{"formula": "amorphous In-Ga-O with In:Ga = 1:5", "case": "Ga atom (bonded to 4 O; to 5 O without the defect; 2.24 Å from the defect) at an O vacancy (charge +2; the missing O was bonded to 3 Ga; nearest metals Ga at 2.2 Å, Ga at 2.3 Å, Ga at 2.3 Å, Ga at 3.4 Å and In at 3.4 Å)", "xc": "HSE06 on r2SCAN geometries", "remark": "such values missed their lab check; a learned potential made the glass", "quadrupole coupling C_Q of ⁷¹Ga [MHz]": 17.9}
{"formula": "amorphous In-Ga-Zn oxide (In:Ga:Zn = 1:4:1)", "case": "Ga atom (bonded to 5 O; 2.61 Å from the defect) at interstitial H (charge -1; as H on metal; nearest metals Ga at 1.5 Å, Ga at 2.6 Å, Ga at 2.6 Å, In at 2.9 Å and Zn at 3.2 Å)", "xc": "LAK on r2SCAN geometries", "remark": "such values missed their lab check; a learned potential made the glass; usually not the lowest form at this charge; includes a lasting rearrangement of the glass", "quadrupole coupling C_Q of ⁷¹Ga [MHz]": 20.5}